Computed values

ZrSnTi2Se8, sheet
functional: PBE+U
remark: doubtful: it includes the strain energy of another functional's geometry
energy of mixing from ZrTiSe4 and SnTiSe4 as such sheets: 10.25 meV/atom